DFT results

polar orthorhombic (Pca21) ZrO$_{2}$ with Ca on 3.12% of the cation sites and W on 3.12% of the cation sites (zero external stress, one Zr$_{30}$CaWO$_{64}$ SQS supercell, one domain, index 1 for the long axis and 3 for the polar axis, pointing along P relative to fluorite) was studied in r2SCAN+rVV10, where its e33 (clamped-ion) equals 0.65 C/m², its e33 (internal-strain contribution) equals -2.41 C/m² and its clamped-ion elastic modulus C33 equals 422 GPa.

Within r2SCAN+rVV10, polar orthorhombic (Pca21) HfO$_{2}$ with Sc on 12.5% of the cation sites and W on 6.25% of the cation sites (zero external stress, one Hf$_{26}$Sc$_{4}$W$_{2}$O$_{64}$ SQS supercell, one domain, index 1 for the long axis and 3 for the polar axis, pointing along P relative to fluorite) is found to have an e33 (clamped-ion) of 0.61 C/m², an e33 (internal-strain contribution) of -2.20 C/m² and a clamped-ion elastic modulus C33 of 455 GPa.

polar orthorhombic (Pca21) ZrO2 with Y on 6.25% of the cation sites and Mo on 3.12% of the cation sites (stress-free, one quasi-random Zr29Y2MoO64 cell, single domain, axis 1 the long one and 3 along the polarization as counted from fluorite) was studied in r2SCAN+rVV10, where its e33 (clamped-ion) equals 0.65 C/m², its e33 (internal-strain contribution) equals -2.54 C/m² and its clamped-ion elastic modulus C33 equals 419 GPa.

Within r2SCAN+rVV10, wurtzite-type ZnO with sodium substituted on 25% and indium on 25% of the cation sites (zero stress, single Zn$_{24}$Na$_{12}$In$_{12}$O$_{48}$ SQS, monodomain state) (remark: functionals disagree widely) is found to have an e33 (clamped-ion) of -0.26 C/m² and an e33 (internal-strain contribution) of 2.74 C/m².

Within r2SCAN+rVV10, Li-doped polar orthorhombic HfO$_{2}$ (Pca2₁) with Li on 6.25% of cation sites and charge-compensating vacancies on 4.69% of O sites (zero external stress, one Hf$_{30}$Li$_{2}$O$_{61}$ SQS supercell, one domain, index 1 for the long axis and 3 for the polar axis, pointing along P relative to fluorite) is found to have an e33 (clamped-ion) of 0.47 C/m², an e33 (internal-strain contribution) of -0.92 C/m² and a clamped-ion elastic modulus C33 of 449 GPa.

polar orthorhombic (Pca21) ZrO$_{2}$ with Ba on 3.12% of the cation sites and Mo on 3.12% of the cation sites (zero external stress, one Zr$_{30}$BaMoO$_{64}$ SQS supercell, one domain, index 1 for the long axis and 3 for the polar axis, pointing along P relative to fluorite) was studied in r2SCAN+rVV10, where its e33 (clamped-ion) equals 0.65 C/m², its e33 (internal-strain contribution) equals -2.88 C/m² and its clamped-ion elastic modulus C33 equals 414 GPa.